Compound  System  Functional  Remark  Result
barium-doped ZrO2 in the polar Pca2_1 phase, Ba on 3.12% of cation sites with compensating V_O on 1.56% of O sites  (111) film, biaxial strain ε = +3%, one quasi-random cation arrangement in a Zr31BaO63 cell  r²SCAN+rVV10  -  mean Bader charge of Ba 1.54 e; mean Bader charge of Zr 2.69 e; mean Bader charge of O -1.35 e
tetragonal (P42/nmc) HfO2:Ba with Ba at a cation-site fraction of 3.12% and compensating V_O at an O-site fraction of 1.56%  epitaxially strained to the (001) plane of the polar phase at -1% biaxial strain, in its own lowest-energy orientation, single Hf31BaO63 SQS  r²SCAN+rVV10  the tetragonal cell is distorted, and is tetragonal only on average  mean Bader charge of Ba 1.54 e; mean Bader charge of Hf 2.73 e; mean Bader charge of O -1.37 e
tetragonal (P42/nmc) Hf0.5Zr0.5O2 with Ba on 3.12% of the cation sites and compensating vacancies on 1.56% of the O sites  clamped to the polar phase's (111) plane at +2% biaxial strain, in its own lowest orientation, one quasi-random Zr16Hf15BaO63 cell  r²SCAN+rVV10  the tetragonal cell is distorted, and is tetragonal only on average  mean Bader charge of Ba 1.55 e; mean Bader charge of Hf 2.73 e; mean Bader charge of Zr 2.69 e; mean Bader charge of O -1.36 e